Calculated properties

According to r2SCANh, Cs5AuSn4 (R-3) has a computed least direct gap of 1.34 eV, a computed band gap with spin-orbit coupling of 1.24 eV, a density of 4.24 g/cm³ and an energy above competing phases of 79 meV/atom. According to r2SCAN+rVV10, Bi2Cu2O5 (Pbcn) has a largest atomic moment of 0.57 μB, a magnetisation of 0.00 T and a lead of parallel spins over the best other order of -76 meV per magnetic atom. According to r2SCAN, Mo4C (Pmn2_1) has a formation energy of 0.01 eV per atom. At the r2SCAN+rVV10 level, the (102) surface of InGaSnGe2Te (Pmma) shows a work function of 4.28 eV. According to r2SCAN, ReSi18(NH)9(NH2)N20 (P1) has a computed band gap of 1.89 eV. According to r2SCAN, Ir2PdGe (I4/mcm) has a volume of 14.5 Å³ per atom. At the r2SCAN+U level, HfV4O6 (C2) shows a formation energy of -2.57 eV per atom. At the r2SCAN level, CaMgFeTe3 (Pmc2_1) shows a largest atomic moment of 3.35 μB, a magnetisation of 0.00 T and a lead of parallel spins over the best other order of -53 meV per magnetic atom. According to r2SCAN, Ti4Mo2Fe7 (R-3m) has a bulk modulus of 156 GPa. According to r2SCAN, SrCoMoN3 (P21/c) has a density of 5.47 g/cm³, an energy above competing phases of 31 meV/atom and a cohesive energy of 5.06 eV/atom. At the r2SCAN level, Li2BeCl4 (I-4) shows a shear modulus of 10 GPa and a Young's modulus of 26 GPa. At the r2SCAN level, Au2HfO5 (P-1) shows a density of 10.31 g/cm³, an energy above competing phases of 72 meV/atom and a cohesive energy of 4.87 eV/atom. At the r2SCAN level, Mg7B (C2/m) shows a volume of 20.6 Å³ per atom. According to r2SCAN, the (0001) surface of ScZrO3 (R32) has a surface energy of 1.31 J/m². According to HSE06, on r2SCAN+rVV10's cells, Cs2ErInBr6 (P2_1/c) (remark: 4f levels left out) has a slope of the HSE06 band gap with the logarithm of the volume of 4.14 eV and a HSE06 gap's slope with pressure of -256.3 meV per GPa. According to r2SCAN+rVV10, CsInPo2 (I4/mcm) has a shear modulus of 10.3 GPa and a Young's modulus of 25.8 GPa. At the r2SCAN level, CoZn (R-3m) shows a density of 8.54 g/cm³, an energy above competing phases of 105 meV/atom, a cohesive energy of 3.05 eV/atom and a states at Fermi level of 0.71 per eV per atom. At the PBEsol+DMFT at 600 K with a fixed double counting, paramagnetic level, NbVMnH (C2/m) (double counting: fixed, bands: pbesol, kelvin: 600) shows a paramagnet's gap by DMFT of 0.0 eV, a mass enhancement by DMFT of 1.68, an electronic heat capacity coefficient γ by DMFT, per formula unit of 22.3 mJ/(mol K²), a paramagnet's largest lasting local moment along one axis by DMFT of 0.99 μB and a largest instantaneous local moment along one axis by DMFT of 2.27 μB. At the r2SCAN level, RuIr11 (Cmmm) shows a formation energy of -0.02 eV per atom. At the r2SCAN level, Re2FeB6 (P63/mmc) shows a volume of 8.6 Å³ per atom. According to HSE06, LaCuO3 (R-3c) has a computed band gap of 1.79 eV. According to r2SCAN, MnFe5Pt2 (P-4m2) has a shear modulus of 87 GPa and a Young's modulus of 225 GPa. At the r2SCAN level, MgMoCo (F-43m) shows a volume of 15.7 Å³ per atom. According to r2SCAN+rVV10, SnS3 (P2_12_12) has a volume of 23.3 Å³ per atom.